With WC, we obtain for the (10-10) surface of trigonal HfZr2N3 (P-3m1) (11.1 Å slab) a work function of 3.38 eV.

Calculations on trigonal CoNiCu2Al6 (P3m1) with DFT-PBEsol yield an elastic constant C33 of 296.0 GPa and an elastic constant C44 of 86.35 GPa.